Computed values

## body-centered cubic Nb, Nb-vacancy-assisted migration of Nb-site Sn, path: the lowest for long-range travel
RPBE results
remark: an unconfirmed saddle
diffusion energy barrier: 0.72 eV

## MoSi2 [I4/mmm, tetragonal], vacancy-mediated migration of Os, on the Mo sublattice, in a pair with one Mo vacancy
optB86b-vdW on r2SCAN geometries results
remark: not checked against measurements; an upper bound; activation energies built on it missed their lab check
Em in the (001) plane: 5.95 eV
upper bound on the migration barrier for three-dimensional diffusion: 8.04 eV
energy of the highest solute–vacancy exchange transition state above the lowest-energy solute–vacancy pair: 5.26 eV

## NbN [P-6m2, hexagonal], vacancy-mediated migration of K, on the Nb sublattice, in a pair with one Nb vacancy
optB86b-vdW on r2SCAN geometries results
remark: not checked against measurements; a structure wasn't relaxed in its final electronic state; activation energies built on it missed their lab check
Em in the (001) plane: 3.06 eV
upper bound on the migration barrier for three-dimensional diffusion: 3.39 eV
energy of the highest solute–vacancy exchange transition state above the lowest-energy solute–vacancy pair: 0.36 eV

## Ru2Al3 [I4/mmm, tetragonal], vacancy-mediated migration of Mn, on the Ru sublattice, in a pair with one Ru vacancy
DFT-r2SCAN results
remark: not checked against measurements; an upper bound; activation energies built on it missed their lab check
Em in the (001) plane: 3.28 eV
upper bound on the migration barrier for three-dimensional diffusion: 6.58 eV
energy of the highest solute–vacancy exchange transition state above the lowest-energy solute–vacancy pair: 2.57 eV

## ZrB2 [P6/mmm, hexagonal], vacancy-mediated migration of Li, on the Zr sublattice, in a pair with one Zr vacancy
RPBE on r2SCAN geometries results
remark: not checked against measurements; a lower, disordered structure isn't counted; activation energies built on it missed their lab check
Em in the (001) plane: 4.32 eV
upper bound on the migration barrier for three-dimensional diffusion: 7.72 eV
energy of the highest solute–vacancy exchange transition state above the lowest-energy solute–vacancy pair: 1.24 eV

## WSi2 [I4/mmm], Pd migration by the vacancy mechanism, on W's site, paired with a vacancy of W
optB86b-vdW on r2SCAN geometries results
remark: not checked against measurements; an upper bound; activation energies built on it missed their lab check
Em in the (001) plane: 6.40 eV
upper bound on the migration barrier for three-dimensional diffusion: 7.34 eV
energy of the highest solute–vacancy exchange transition state above the lowest-energy solute–vacancy pair: 2.92 eV

## TiSi2 [Cmcm, orthorhombic], interstitial Al (Al(i)) diffusion, setting with a shortest and b longest
PBEsol on r2SCAN geometries results
remark: not checked against measurements
Em in the (010) plane: 1.09 eV
3D migration barrier: 1.97 eV
formation energy of the highest transition state for Al migration, referenced to bulk Al: 5.43 eV

## RuSi [Pm-3m, cubic], vacancy-mediated migration of Ti, on the Si sublattice, in a pair with one Si vacancy
optB86b-vdW on r2SCAN geometries results
remark: not checked against measurements; activation energies built on it missed their lab check
3D migration barrier: 3.71 eV
energy of the highest solute–vacancy exchange transition state above the lowest-energy solute–vacancy pair: 3.71 eV

## Ti2AlN [P6_3/mmc, hexagonal], vacancy-mediated migration of Ag, on the Al sublattice, in a pair with one Al vacancy
DFT-r2SCAN results
remark: not checked against measurements; activation energies built on it missed their lab check
Em in the (001) plane: 0.80 eV
energy of the highest solute–vacancy exchange transition state above the lowest-energy solute–vacancy pair: 0.71 eV

## Pd2Si [P-62m, hexagonal], vacancy-mediated migration of Ru, on the Pd sublattice, in a pair with one Pd vacancy
PBEsol on r2SCAN geometries results
remark: not checked against measurements; activation energies built on it missed their lab check
migration energy along [001]: 1.53 eV
upper bound on the migration barrier for three-dimensional diffusion: 1.93 eV
energy of the highest solute–vacancy exchange transition state above the lowest-energy solute–vacancy pair: 1.53 eV

## diffusion of the interstitial N along the (111) twin boundary in MnP-type NiSi
RPBE results
remark: not checked against measurements
migration energy along [1-10]: 1.33 eV
migration energy in the plane, orthogonal to [1-10]: 1.33 eV
lowest-direction migration energy relative to bulk: 0.60 eV
migration barrier in the easiest direction minus the bulk's, plus the segregation energy: -0.35 eV

## diffusion of the interstitial Cu along the Σ5 (210)[001] symmetric tilt grain boundary in rock-salt ZrN
DFT-r2SCAN results
remark: not checked against measurements
migration energy along [001]: 0.96 eV
migration energy along [1-20]: 4.76 eV
lowest-direction migration energy relative to bulk: 0.20 eV
migration barrier in the easiest direction minus the bulk's, plus the segregation energy: -7.35 eV